* product complex for the gas-phase protonolysis reaction AlHCl2 + H2 → AlH2Cl + HCl, in the singlet electronic state: r2SCAN-D4//ωB97X-D3(BJ) (remark: not checked against measurements) ΔH(298 K) relative to separated reactants 122.0 kJ/mol
* precursor complex Ir(acac)(CO)·HBr of the gas-phase oxidative addition to IrH(acac)Br(CO), singlet; acac: acetylacetonate: ωB97M-V//ωB97X-D3(BJ) (remark: not checked against measurements) ΔH(298 K) relative to separated reactants -104.9 kJ/mol
* reactant complex of the gas-phase protolysis Cu(P(CH3)3)(acac) + N2H4 → Cu(P(CH3)3)(NH2NH) + Hacac, singlet; Hacac: acetylacetone (enol), acac: acetylacetonate: ωB97M-V//ωB97X-D3(BJ) (remark: not checked against measurements) ΔH(298 K) relative to separated reactants -45.6 kJ/mol
* reactant complex of the gas-phase protolysis SiH(N(CH3)2)3 + HCl → SiHCl(N(CH3)2)2 + HN(CH3)2, in the singlet electronic state: r2SCAN-D4//ωB97X-D3(BJ) (remark: not checked against measurements) ΔH(298 K) relative to separated reactants -49.0 kJ/mol
* reactant complex for gas-phase oxidative addition of N2H4 to Pt(CH3)2(CO) to give Pt(CH3)2(NH2)2(CO), in the singlet electronic state: ωB97M-V//ωB97X-D3(BJ) (remark: not checked against measurements) ΔH(298 K) relative to separated reactants -119.3 kJ/mol
* intermediate complex in the ligand exchange Co(CH2CHCH2)(CO)3 + AlH(CH3)2 → CoH(CO)3 + Al(CH2CHCH2)(CH3)2 in the gas phase, singlet, containing both reactant and product bonds, off the reaction pathway: r2SCAN-D4//ωB97X-D3(BJ) (ωB97X-V for some structures) (remark: not checked against measurements) ΔH(298 K) relative to separated reactants -55.3 kJ/mol
* pre-reaction adduct for gas-phase formation of MoOBr2 and Si(O)(NH2)3 from MoO2Br2 and Si(NH2)3, doublet; second reactant: a molecular model of a K centre, which is a threefold Si with an unpaired electron; surface modeled: silicon nitride: PBE0-D3(BJ)//ωB97X-D3(BJ) (remark: not checked against measurements) ΔH(298 K) relative to separated reactants -110.3 kJ/mol
* gas-phase TaH2F3···BH3 adduct formed prior to ligand exchange to TaH3F2 and BH2F, in the singlet electronic state: PBE0-D3(BJ)//ωB97X-D3(BJ) (remark: not checked against measurements) ΔH(298 K) relative to separated reactants -197.4 kJ/mol